DFT results

LiAgB2S4 [I-4] | PBEsol | electron band mass: 0.46 mₑ
BaAgAuF6 [C2] | vdW-DF3-opt1 (remark: doubtful: the gap is so narrow that the bands may be inverted) | electron band mass: 1.31 mₑ
ordered BaSr$_{0.5}$Ca$_{0.5}$BiBr [R3m, No. 160] | rev-vdW-DF2 | electron band mass: 0.19 mₑ
Fr2PIBr4 [I4mm] | PBEsol | electron band mass: 0.80 mₑ
Cs$_{3}$La$_{3}$S$_{3}$Te$_{2}$Se [Cm, No. 8] | r²SCAN+SOC (remark: doubtful) | electron band mass: 0.60 mₑ
Sr4SnPbO8 [C2/m] | LDA | electron band mass: 0.50 mₑ
Ca$_{2}$GeSe$_{3}$ [P$\bar{3}$m1, No. 164] | WC | electron band mass: 0.23 mₑ
K2Bi2O5 [P1] | PBEsol | electron band mass: 2.11 mₑ